Calculated properties

r2SCAN run on Nb2 Ta1 Ti8 (C2/m, no. 12) finished: Ta spin moment magnitude (with SOC) = 0.22 Bohr magnetons, total spin magnetization with SOC = 2.42 μB per formula unit
r2SCAN run on C2 Sb1 Sn1 V4 (P-6m2, no. 187) finished: V spin moment magnitude (with SOC) = 0.58 Bohr magnetons, total spin magnetization with SOC = 0.25 μB per formula unit
r2SCAN+U run on Ba2 Bi1 Fe1 O6 (Fm-3m, no. 225) finished: Fe spin moment magnitude (with SOC) = 3.92 Bohr magnetons
r2SCAN+rVV10 run on Cs3 Pu1 Sc2 Te6 (C2/m, no. 12) finished: Pu spin moment magnitude (with SOC) = 4.77 Bohr magnetons
r2SCAN run on Am1 Np1 O6 Ra2 (Fm-3m, no. 225) finished: Np spin moment magnitude (with SOC) = 1.73 Bohr magnetons, Am spin moment magnitude (with SOC) = 5.04 Bohr magnetons
r2SCAN+U run on Br6 Pu1 Th1 (R-3, no. 148) finished: Pu spin moment magnitude (with SOC) = 5.36 Bohr magnetons, total spin magnetization with SOC = 5.85 μB per formula unit
r2SCAN+rVV10 run on MnAu2(CN)8·8H2O (P-1) finished: Mn spin moment magnitude (with SOC) = 4.21 Bohr magnetons, total spin magnetization with SOC = 5.00 μB per formula unit
r2SCAN run on Hf1 Ni1 Pd6 (P4/mmm, no. 123) finished: Ni spin moment magnitude (with SOC) = 1.27 Bohr magnetons